DFT results

| formula | symmetry | method | density ρ [g cm⁻³] | decomposition energy ΔEd (compound minus competing phases) [meV/atom] | cohesion energy [eV per atom] | electronic density of states at the Fermi level N(EF) [per eV per atom] | experimental value |
|---|---|---|---|---|---|---|---|
| Pd2B | Pnnm | DFT-r2SCAN | 9.76 | -32 | 5.07 | 0.26 | density 9.93 g/cm³ (anti-CaCl2 type, calculated from lattice constants, X-ray) |